{"formula": "MgLaNi2As2", "sg": "P-3m1", "xc": "MS0", "calculated energy band gap [eV]": 0.0}
{"formula": "Al6Sn5", "sg": "R-3c", "xc": "r²SCAN", "crystal density [g/cc]": 4.524, "mean nearest-neighbour distance [Å]": 2.717, "unit cell dimension a [Å]": 12.34, "length of lattice vector c [Å]": 12.62, "mean radius of the first coordination shell around the tin site [Å]": 2.788}
{"formula": "CdSiPBi", "sg": "I212121", "case": "+2.4% uniaxial strain along [010]", "xc": "r²SCAN", "E_strained − E_unstrained [meV per atom]": 2.459, "longitudinal stress in uniaxial tension (+) or compression (−) [GPa]": 1.240}
{"formula": "Cd2Hg4SOTe4", "sg": "C2", "xc": "PBEsol", "remark": "without LO-TO splitting", "highest-frequency Γ mode without LO–TO splitting [cm-1]": 385}
{"formula": "CSi3", "sg": "P-6m2", "case": "under biaxial strain of +0.75% in the (0001) plane", "xc": "GFN1-xTB (tight binding)", "remark": "without LO-TO splitting", "highest-frequency Γ mode without LO–TO splitting [cm-1]": 674}
{"formula": "Cs2MoOI5", "sg": "I4mm", "xc": "PBEsol", "remark": "not the ground state; without LO-TO splitting", "highest-frequency Γ mode without LO–TO splitting [cm-1]": 962}
{"formula": "SrScAs", "sg": "P4/nmm", "xc": "LDA", "heat of formation [eV atom⁻¹]": -1.0}
{"formula": "Pt2Al3", "sg": "P-3m1", "xc": "SCAN", "average volume per atom [A^3/atom]": 16}